* the Σ31 (7-32)[11-2] symmetric tilt grain boundary in bcc Mo: DFT (PBEsol) (remark: not checked against measurements) work of separation 4.84 J/m2
* Σ11 (113) twin boundary in B20 CoSi: DFT (r2SCAN) (remark: not checked against measurements; r2SCAN probably overstates its magnetism) work of separation 3.35 J/m2
* Σ3 (112)[1-10] symmetric tilt grain boundary in bcc W: RPBE (remark: not checked against measurements) work of separation 5.84 J/m2
* Σ31 (7-32)[11-2] symmetric tilt grain boundary in rock-salt TiN: DFT (PBEsol) (remark: not checked against measurements) work of separation 2.72 J/m2
* (50-52) twin in MoP (WC prototype): DFT (PBEsol) (remark: not checked against measurements; a lower structure may exist; the cut leaves faces that lie above the crystal's plain ones; may depend on the cell's size) work of separation 3.78 J/m2
* Σ35 (513)[11-2] symmetric tilt grain boundary in fcc Cu: RPBE (remark: not checked against measurements) work of separation 2.12 J/m2
* the (50-52) twin boundary in WC-type TaN: RPBE (remark: not checked against measurements; a lower structure may exist) work of separation 2.71 J/m2
* the D023 Al3Zr(114) / 7.7 O atoms per nm² / D023 Al3Zr(114) junction, listed from the bottom up, close-packed rows parallel, the two leads aligned: DFT (PBEsol) (remark: the same calculation in r2SCAN missed its lab check; an idealized interface; the parted faces rebuild) work of separation at the weakest cut 1.77 J/m2
* Nb (bcc) Sigma 11 CSL grain boundary (symmetric tilt, plane (113), rotation axis [1-10]): RPBE (remark: not checked against measurements) work of separation 3.41 J/m2
* Σ13 (510)[001] symmetric tilt grain boundary in diamond-cubic C: DFT (PBEsol) (remark: not checked against measurements; a lower structure may exist; the cut leaves faces that lie above the crystal's plain ones) work of separation 8.55 J/m2
* the MnP-type NiSi(010) / 28.1 O atoms per nm² / MnP-type NiSi(010) junction, listed from the bottom up, close-packed rows parallel: DFT (PBEsol) (remark: the same calculation in r2SCAN missed its lab check; an idealized interface; the parted faces rebuild; a lower structure may exist) work of separation at the weakest cut 0.86 J/m2
* Σ3 (111)[1-10] STGB in fcc Al: DFT (r2SCAN) (remark: not checked against measurements) work of separation 1.82 J/m2
* the CsCl-type RuAl(110) / 12.7 C atoms per nm² / CsCl-type RuAl(110) junction, listed from the bottom up, close-packed rows parallel: DFT (r2SCAN) (remark: this method missed its lab check; an idealized interface; the parted faces rebuild; it has moments that may be an artifact; a lower structure may exist) work of separation at the weakest cut 3.38 J/m2
* Σ3 (110) twist grain boundary in rock-salt MgO: hybrid DFT (HSE06) (remark: not checked against measurements; the cut leaves faces that lie above the crystal's plain ones) work of separation 2.50 J/m2
* Σ83 (119)[1-10] symmetric tilt grain boundary in fluorite NiSi2: RPBE (remark: not checked against measurements) work of separation 1.89 J/m2
* Σ7 (21-30)[0001] symmetric tilt grain boundary in hcp Os: DFT (PBEsol) (remark: not checked against measurements) work of separation 6.48 J/m2